With HSE06, we obtain for SrMgIn3 (space group #119) a theoretical band gap of 0.00 eV.